* Zn4SnGeSi2N8 (P1): HSE06+D3(BJ) (remark: doubtful: it includes the strain energy of another functional's geometry) formation energy referenced to the Pc phases of Zn2GeSiN4 and Zn2SnSiN4 8.747 meV per atom